DFT results

Within r²SCAN, CaRhP (No. 194) is found to have a calculated electronic band gap of 0.00 eV.
Sc4As3S (Cmmm) (-1% biaxial strain in the (001) plane) was studied in LDA, where its calculated electronic band gap equals 0.00 eV.
Within HSEsol+SOC, AuInSe4 (C2/m) is found to have a calculated electronic band gap of 0.00 eV.
ordered Hf$_{0.2}$Ti$_{0.8}$S$_2$ (No. 12) was studied in GW (G0W0 from r²SCAN), where its calculated electronic band gap equals 1.00 eV.
Mg$_4$ZnS$_2$Se$_3$ (No. 44) (+1.5% biaxial strain in the (001) plane) was studied in HSE, where its calculated electronic band gap equals 3.58 eV.
Within r²SCAN+rVV10, CuSn$_3$O$_4$ (No. 38) is found to have a calculated electronic band gap of 0.00 eV.
Within HSE12s, ZrTi$_2$Se$_6$ (No. 164) (-3.6% uniaxial strain along [1-100], other dimensions held) is found to have a calculated electronic band gap of 0.00 eV.
Within PBE0, LuZn$_2$SbSO$_5$ (No. 1) is found to have a calculated electronic band gap of 3.45 eV.
BiRhI$_6$ (No. 5) was studied in LDA, where its calculated electronic band gap equals 0.98 eV.
Within HSE06+D3, GaSeCl (No. 11) is found to have a calculated electronic band gap of 3.25 eV.
Within rSCAN, L12 TaRh$_3$ (No. 221) (+6.75% shear strain between [110] and [001]) is found to have a calculated electronic band gap of 0.00 eV.
AsTe$_2$ (No. 12) (+1.5% shear strain between [001] and [010]) was studied in HISS, where its calculated electronic band gap equals 0.00 eV.
cubic SrF$_2$ (No. 225) was studied in DD-RSH-CAM, where its calculated electronic band gap equals 13.18 eV.
Within CAM-B3LYP, CdHg$_5$S$_2$Se$_4$ (No. 1) (-0.5% biaxial strain in the (001) plane) is found to have a calculated electronic band gap of 2.47 eV.
BiSb$_3$S$_4$O$_4$ (No. 38) was studied in r²SCAN, where its calculated electronic band gap equals 0.00 eV.
Within GW (G0W0 from PBE), ZnS (No. 156) (+2.4% biaxial strain in the (0001) plane) is found to have a calculated electronic band gap of 3.09 eV. In the lab, unstrained ZnS (sphalerite, F-43m) shows a band gap of 3.6 eV.